1. aluminum indium gallium selenide (Al4InGaSe6), sheet: PBE+D3(BJ) (remark: doubtful) ionization potential 5.53 eV
2. PtPdTe<sub>2</sub>S<sub>2</sub>, 2D sheet: r2SCAN ionization potential 5.15 eV
3. SnS (010) (space group #62), 8.0-Å-thick slab: PBE ionization potential 5.09 eV [expt.: SnS (Pnma): ionisation energy = 4.71 eV (single crystal, 300 K, XPS)]
4. 3R-InSe, 2D sheet, N = 2 layers: HSE06 ionization potential 6.04 eV
5. TiGeO<sub>4</sub> (100) (space group #65), 9.6-Å-thick slab: r2SCAN+rVV10 ionization potential 7.81 eV
6. InAl2BP4 (space group P3m1), (11-20) surface, 3.8 Å film: r2SCAN ionization potential 5.32 eV
7. Ag<sub>3</sub>PS<sub>4</sub> (100) (space group #31), 15.1-Å-thick slab: PBE ionization potential 5.60 eV
8. layered hexagonal AlN (0001), 8.4-Å-thick slab: HSE06@PBE ionization potential 6.28 eV [expt.: AlN (P63mc): ionisation energy = 9.5 eV (air-exposed epitaxial film, unchanged after sputter and anneal, synchrotron ARUPS)]